First-principles data

We ran r²SCAN-D4/SMD//B3LYP-D4 on the aqueous cleavage of the Si-N bond of Si(OH)3-NHSiH3 (a cluster model of silicon nitride) by H2O2 (keeping its O-O bond) (3 extra explicit H2O, [etchant] = 1 M, associative pathway) (remark: this method missed its lab check; in ωB97M-V/SMD it lies below a neighboring minimum, so is no barrier from that side) and found that its ΔG at 25 °C from the separated reactants to the first transition state (Si–O bond formation with hydrogen transfer) is 69.7 kJ/mol and its ΔG‡(TS2, H transfer) measured from the separated reactants at 25 °C is 64.3 kJ/mol.